Simulation summary

| Crystal | Symmetry | System | Method | Magnetization M [Bohr magnetons per atom] |
|---|---|---|---|---|
| TlMnSbI6 | P312 | (11-20)-oriented surface, 15.0 Å film | PBEsol | 0.56 |
| MnPtGe (manganese platinum germanide) | P-6m2 | (11-20)-oriented surface, 6.4 Å film | PBEsol | 1.28 |
| Ba2Fe2OSe2F2 | I4/mmm | (100)-oriented surface, 8.2 Å film | r2SCAN | 0.89 |
| NiAu2 | C2/m | (001) surface, 13.4 Å film | PBEsol | 0.10 |